Simulation summary

ordered Mg₀.₈Zn₀.₂O [I4/mmm] | r²SCAN | calculated energy band gap: 3.49 eV
TaSi [Pnma], +1% strain along [001], no Poisson relaxation | HSE06 | calculated energy band gap: 0.00 eV
barium platinate [P6₃mc] | HSE06 | calculated energy band gap: 3.73 eV
LaZrTaO₆ [P4₂nm] | ωB97X | calculated energy band gap: 9.99 eV